{"formula": "Ca4Mg3H14", "sg": "P-62m, hexagonal", "xc": "r2SCAN", "ΔHf [eV/atom]": -0.5}
{"formula": "ZrMoO4", "sg": "I41md, tetragonal", "xc": "r2SCAN", "ΔHf [eV/atom]": -2.8}
{"formula": "CsPbAsSe3", "sg": "P213, cubic", "xc": "r2SCAN+rVV10", "ΔHf [eV/atom]": -0.7}
{"formula": "Au2TiSi", "sg": "I4/mmm, tetragonal", "xc": "r2SCAN", "ΔHf [eV/atom]": -0.3}
{"formula": "La2MnN4", "sg": "Pnma, orthorhombic", "xc": "r2SCAN", "ΔHf [eV/atom]": -1.2}
{"formula": "La10ThCoNiSb11", "sg": "P1", "xc": "r2SCAN", "ΔHf [eV/atom]": -1.3}
{"formula": "PdPtZn2", "sg": "I4/mmm, tetragonal", "xc": "r2SCAN", "ΔHf [eV/atom]": -0.6}
{"formula": "Co3AuO6", "sg": "P21/c, monoclinic", "case": "no spin", "xc": "r2SCAN+U", "ΔHf [eV/atom]": -0.7}
{"formula": "MoGeSiP6", "sg": "P1, triclinic", "xc": "r2SCAN+rVV10", "ΔHf [eV/atom]": -0.2}
{"formula": "Ga3Br5", "sg": "P-1, triclinic", "xc": "r2SCAN+rVV10", "ΔHf [eV/atom]": -0.8}
{"formula": "Ta3C", "sg": "P6322, hexagonal", "xc": "r2SCAN", "ΔHf [eV/atom]": -0.4}
{"formula": "ZnIr2S5", "sg": "C2/m", "xc": "r2SCAN+rVV10", "ΔHf [eV/atom]": -0.5}
{"formula": "Mg2BeO3", "sg": "Pmn21, orthorhombic", "xc": "r2SCAN", "ΔHf [eV/atom]": -2.9}
{"formula": "CaAg4O3", "sg": "P63/mmc, hexagonal", "xc": "r2SCAN", "ΔHf [eV/atom]": -0.8}
{"formula": "Bi4Sn2Te9", "sg": "C2/m, monoclinic", "case": "no spin", "xc": "r2SCAN+rVV10", "ΔHf [eV/atom]": -0.2}
{"formula": "Sr3Cu2O4", "sg": "P4/mmm, tetragonal", "xc": "r2SCAN", "ΔHf [eV/atom]": -2.0}
{"formula": "Bi2GeS5", "sg": "P-1", "xc": "r2SCAN+rVV10", "ΔHf [eV/atom]": -0.4}
{"formula": "Mg19SiN10S2", "sg": "P63/mmc, hexagonal", "xc": "r2SCAN", "ΔHf [eV/atom]": -0.9}
{"formula": "BiB2Se6", "sg": "P1", "xc": "r2SCAN+rVV10", "ΔHf [eV/atom]": -0.2}
{"formula": "AlSn2Bi", "sg": "P3m1, trigonal", "xc": "r2SCAN+rVV10", "ΔHf [eV/atom]": 0.1}
{"formula": "ZnWO3", "sg": "Fddd, orthorhombic", "xc": "r2SCAN+U", "ΔHf [eV/atom]": -1.8}
{"formula": "CoPd2Au2", "sg": "I4/mmm, tetragonal", "xc": "r2SCAN", "ΔHf [eV/atom]": 0.0}
{"formula": "CuNi2PtO5", "sg": "C2/m, monoclinic", "xc": "r2SCAN+U", "ΔHf [eV/atom]": -0.9}
{"formula": "GaRuO4", "sg": "P21212, orthorhombic", "xc": "r2SCAN", "ΔHf [eV/atom]": -1.5}